Al2TeSe, neutral Te-on-Se antisite in a sheet, 36-atom cell by HSE06@PBE -> calculated largest eigenvalue gap in the neighborhood of the Fermi level 2.248 eV, calculated ε(lowest unoccupied) − ε(highest occupied) 2.248 eV
rock-salt LaSb, neutral vacant Sb site, 32-atom cell, Sb-rich by PET-OMat-S (machine-learned potential) -> E_f 2.66 eV
ordered CdS₀.₅Se₀.₅ (P3m1, no. 156), neutral vacant S site, 36-atom cell, from the pure elements by DFT-PBEsol -> E_f 2.64 eV
TiNbSi₄ (titanium niobium silicide) (Amm2, no. 38), (010) surface, 5.3 Å film by DFT-PBEsol -> average nearest-neighbor distance 2.484 Å, separation of the film's two opposite outermost atomic planes 3.791 Å, separation of the closest pair of atoms 2.389 Å
Fe₂GaN₃ (iron gallium nitride) (Imm2, no. 44), (010) surface, 18.9 Å film by PET-OMat-S (machine-learned potential) -> surface energy per unit area 1.53 J m⁻²
TaTiO₄ (tantalum titanium oxide) (Cmmm, no. 65), (010) surface, 10.2 Å film by DFT-PBE -> magnetic moment per atom 0.13 μB per atom
ordered Cd₀.₂Zn₀.₈O (Cm, no. 8), neutral vacant Zn site (site 3 of 4), 30-atom cell by DFT (r2SCAN) -> net spin magnetisation per cell 2 Bohr magnetons, maximum site-projected spin moment 0.381 Bohr magnetons
Ba₃AlNbO₇ (barium aluminum niobium oxide) (I4mm, no. 107), neutral vacant O site (site 5 of 5), 24-atom cell, from the pure elements by DFT-PBEsol -> E_f 5.41 eV
ordered AlP₀.₂₅As₀.₇₅ (Amm2, no. 38) by hybrid DFT (HSE06) -> calculated VBM–CBM gap 2.07 eV
GaSb, (110) film, about 11 Å thick, with As for the outermost Sb by PBE0@PBE -> conduction band minimum below the vacuum level 3.76 eV
Mo₄SeS₃Te₄, 2D form by PET-OMat-S (machine-learned potential) -> mean in-plane stiffness (2D Young's modulus) 88.92 N/m
Si₄CGe₃ (R3m, no. 160), neutral C on the Si site (site 2 of 4), 32-atom cell, from the pure elements by DFT (LDA) (remark: doubtful: it includes the strain energy of another functional's geometry) -> E_f 2.12 eV
ordered In₀.₅Al₀.₅N (P3m1, no. 156), (11-20) surface, 4.9 Å film by PBEsol+D3 -> ionization potential 5.11 eV
TaMo2 (Fmmm), (100) surface, 9.5 Å film by r2SCAN+SOC (remark: doubtful: it includes the strain energy of another functional's geometry) -> surface energy per unit area 3.58 J m⁻²
ordered Mg₀.₅Zn₀.₅O (R-3m, no. 166), (11-20) surface, 4.5 Å film by DFT-PBEsol -> ionization potential 4.33 eV
BiSbTe₃ (Cm, no. 8) by PBE+D3(BJ) -> atomic volume 32.6 Å³/atom